First-principles data

AlAu2Sr(0 0 1) (space group Pnma, #62), Au-terminated, with Al beneath
functional: r2SCAN meta-GGA
workfunction: 3.4 eV

Sr2Si5N8 (space group Pmn21), neutral N vacancy, site 4b at 0.25 0.09 0.7, N-rich
functional: r2SCAN meta-GGA
E_f: 4.7 eV